Calculations on P impurity at the fcc Cu Σ9 (221)[1-10] symmetric tilt GB (substitutional at Cu site, 2.61 solute atoms/nm²) with LAK + Landauer transport (remark: the same calculation in r2SCAN missed its lab check on pure metals' clean boundaries; may not be converged) yield a ΔRA relative to the clean boundary of 0.178 fΩ m², an AR of 0.433 fΩ m², a mean probability of electron backscattering at the interface of 33.0 % and an areal Landauer conductance of 0.7621 ×10¹⁵ S/m². Calculations on the bcc-Mo Σ19 (116)[1-10] symmetric tilt grain boundary containing P (substitutional at Mo site, 1.63 solute atoms/nm²) with LAK + Landauer transport (remark: the same calculation in r2SCAN missed its lab check on pure metals' clean boundaries; may not be converged) yield a ΔRA relative to the clean boundary of 0.050 fΩ m², an AR of 0.947 fΩ m², a mean probability of electron backscattering at the interface of 53.0 % and an areal Landauer conductance of 0.5596 ×10¹⁵ S/m². Calculations on Si occupying Ni sites at a symmetric tilt boundary in CsCl-type NiAl (Σ = 5, boundary plane (210), tilt axis [001]) (GB solute coverage = 5.45 atoms nm⁻²) with LAK + Landauer transport (remark: the same calculation in r2SCAN missed its lab check on pure metals' clean boundaries; may not be converged) yield a ΔRA relative to the clean boundary of 0.55 fΩ m², an AR of 1.40 fΩ m², a mean probability of electron backscattering at the interface of 58.7 % and an areal Landauer conductance of 0.4187 ×10¹⁵ S/m². Calculations on Mo at the Σ5 (210)[001] symmetric tilt grain boundary in fcc Ir (substitutional at Ir site, 1.21 solute atoms/nm²) with LAK + Landauer transport (remark: the same calculation in r2SCAN missed its lab check on pure metals' clean boundaries; may not be converged) yield a ΔRA relative to the clean boundary of 0.073 fΩ m², an AR of 0.558 fΩ m², a mean probability of electron backscattering at the interface of 53.0 % and an areal Landauer conductance of 0.9501 ×10¹⁵ S/m². Calculations on C at the (11-21)[1-100] symmetric tilt grain boundary in hcp Ru (interstitial, 1.19 solute atoms per nm²) with r²SCAN + Landauer transport (remark: this method missed its lab check on pure metals' clean boundaries) yield a ΔRA relative to the clean boundary of 0.075 fΩ m², an AR of 0.471 fΩ m², a mean probability of electron backscattering at the interface of 42.5 % and an areal Landauer conductance of 0.9014 ×10¹⁵ S/m². Calculations on B at the Σ5 (210)[001] symmetric tilt grain boundary in fcc Rh (interstitial impurity, 1.24 impurity atoms per nm²) with PBEsol + Landauer transport (remark: the same calculation in r2SCAN missed its lab check on pure metals' clean boundaries; may not be converged) yield a ΔRA relative to the clean boundary of 0.011 fΩ m², an AR of 0.328 fΩ m², a mean probability of electron backscattering at the interface of 43.4 % and an areal Landauer conductance of 1.323 ×10¹⁵ S/m². With LAK + Landauer transport, we obtain for Ni-for-Si substitution at the (101) twin boundary of MnP-structure NiSi (GB solute coverage = 1.98 atoms nm⁻²) (remark: the same calculation in r2SCAN missed its lab check on pure metals' clean boundaries; a lower structure may exist; may not be converged) a ΔRA relative to the clean boundary of 1.1 fΩ m², an AR of 2.86 fΩ m², a mean probability of electron backscattering at the interface of 63.9 % and an areal Landauer conductance of 0.2236 ×10¹⁵ S/m². With r²SCAN + Landauer transport, we obtain for substitutional Al on the Ru site at the 52.2° Σ75 (3 -4 0)/(2 -11 10) asymmetric grain boundary in CsCl-type RuAl (most favorable arrangement found at an antisite density of 1.5 nm⁻²) (remark: this method missed its lab check on pure metals' clean boundaries; includes any change in the boundary's own structure) a ΔRA relative to the clean boundary of 0.191 fΩ m².